First-principles data

Compound  Space group  System  Functional  Density of states within about 0.4 eV of the Fermi level [states/eV per atom]  Uniaxial stress, positive in tension [GPa]
ZrTi5S8 (zirconium titanium sulfide)  Cmmm, #65  under uniaxial strain of +1.5% in the [001] direction  DFT (r2SCAN)  0.724  2.281